{"compound": "amorphous SiBCN with 8% H (modelled as Si28B24N54C8H10)", "system": "reaction B-C + HF → B-F + H-C of one molecule with one B-C bond, at one 1.57 Å bond picked as typical, with the attacked B bonded to 2 N and 1 C, and the leaving C to 2 B and 2 Si at angles of 108°, 113° and 114° to the bond, in the product", "method": "r2SCAN+rVV10", "remark": "the glass is a bond-switching model; the molecule splits at another bond first", "B–C distance for the scissile bond (attacked to departing atom) [Å]": 2.77, "distance from the molecule-derived F to the attacked B site [Å]": 1.35, "distance d(F–H) between the molecule's F and the H being transferred [Å]": 2.46, "separation between the departing carbon and the hydrogen being transferred [Å]": 1.07}